Simulation summary

Within DFT (LDA), Nb3NiO8 (Cm) (with the lattice vectors of V3NiO8) (remark: doubtful: a control may not isolate what it is meant to, or may not be quite as described) is found to have a highest spin magnetic moment among all atomic sites of 0.943 μ_B. Within PBE+U, V3InGa2O9 (P21) is found to have a highest spin magnetic moment among all atomic sites of 1.930 μ_B. Within DFT (r2SCAN), MnZrO3 (R3c) (+1.5% biaxial strain in the (0001) plane) is found to have a highest spin magnetic moment among all atomic sites of 4.484 μ_B, an elastic strain energy of 4.988 meV per atom and a mean in-plane normal stress in the tension-positive convention of 4.504 GPa. CuPtF6 (P-31c) was studied in hybrid DFT (HSE06), where its highest spin magnetic moment among all atomic sites equals 0.873 μ_B. CsK2RhO2 (I4/mmm) was studied in DFT (PBEsol), where its highest spin magnetic moment among all atomic sites equals 1.295 μ_B. Within HSE06+D3(BJ), HfZrV2Se8 (P2/m) is found to have a highest spin magnetic moment among all atomic sites of 1.401 μ_B. GdLaO3 (P63/mmc) was studied in TPSSh, where its highest spin magnetic moment among all atomic sites equals 6.733 μ_B. Gd3AsO7 (C2221) was studied in DFT (r2SCAN), where its highest spin magnetic moment among all atomic sites equals 6.746 μ_B.